Simulation summary

Task: estimate the PBEsol result for cubic RbCdF3 (#221) (remark: without LO-TO splitting).
Answer: highest optical phonon frequency at Γ 411 cm^-1

Task: estimate the SevenNet-l3i5 (machine-learned potential) result for a nanosheet of Sb2STe2 (+2.25% biaxial strain in its plane) (remark: without LO-TO splitting).
Answer: highest optical phonon frequency at Γ 228 cm^-1